Simulation summary

## InIrMg₂O₆ (space group R3), neutral vacant Mg site (site 2 of 2), relative to the pure elements, supercell of 40 atoms
vdW-DF-cx results
remark: not the ground state; doubtful: it includes the strain energy of another functional's geometry
formation energy: 6.4 eV

## SnNa₂Br₄ (space group Cmmm), Tl-for-Sn substitution, 1 out of 4
r2SCAN+rVV10 results
substitutional energy: 0.5 eV

## Sc₅S₇ (space group C2/m)
r²SCAN results
unit-cell edge length a: 12.06 Å
length of lattice vector b: 3.579 Å
cell length c: 11.07 Å

## WZr₂Ge₂(100) (space group P4/mbm), 13.6 Å thick film
BLYP results
near-Fermi-level density of states (DOS, window half-width ≈ 0.2 eV): 0.689 states/eV per atom

## RhIrLaAs₂(100) (space group P4/nmm), 8.6 Å thick film
PBEsol results
near-Fermi-level density of states (DOS, window half-width ≈ 0.2 eV): 0.562 states/eV per atom

## Pb₃Sr₅F (space group Fmmm), As-for-Pb substitution (9-fold site), 1 out of 12
r2SCAN+SOC results
near-Fermi-level density of states (DOS, window half-width ≈ 0.4 eV): 0.426 states/eV per atom

## AlIrO₄ (space group Cmmm)
r²SCAN results
unit-cell edge length a: 6.223 Å
length of lattice vector b: 6.293 Å
cell length c: 3.011 Å
ρ_calc: 7.976 g/cm³
mean nearest-neighbour distance: 1.910 Å
minimum interatomic distance: 1.901 Å

## Mo6CoAg (space group Pm-3), In substituting for Ag, 1 in 4
PBEsol+DMFT results
largest screened d-shell local moment in the paramagnetic phase: 0.525 Bohr magnetons
max. d-shell μ_inst: 1.770 Bohr magnetons

## ZrLaTe₃(100) (space group C2/m), 12.6 Å thick film
r²SCAN results
γ_surf: 0.3 J/m2

## trigonal barium silicide, Na-for-Ba substitution, Na doping level: 5.56%
vdW-DF3-opt2 results
near-Fermi-level density of states (DOS, window half-width ≈ 0.4 eV): 0.320 states/eV per atom

## MgO8Cl2 (space group P21/c), S substituting for O (site 4 of 4), 1 in 32
r²SCAN results
substitutional energy: 2.8 eV

## ordered Sr₀.₇₅Ca₀.₂₅F₂ (space group I4/mmm), neutral interstitial F, simulation box of 48 atoms
r2SCAN+D3(BJ) results
net spin magnetic moment per cell: 1 Bohr magnetons
highest spin moment of any atom: 0.554 Bohr magnetons

## Sn₄InCu₂Au (space group P3̄m1), Pt-for-Cu substitution, 1 out of 8
vdW-DF-cx results
near-Fermi-level density of states (DOS, window half-width ≈ 0.4 eV): 0.424 states/eV per atom

## Ni₆Fe (space group R3̄)
r2SCAN+rVV10 results
volume per atom: 11 Å³/atom

## HfTaS2Se2 (space group P2/m)
HSE06+D3(BJ) results
calculated E_gap: 0.0 eV

## GaAgPt₂ (space group P4/mmm), Ge-for-Ga substitution, 1 out of 8
PET-MAD-S 1.6 (machine-learned potential) results
substitutional energy: 1.1 eV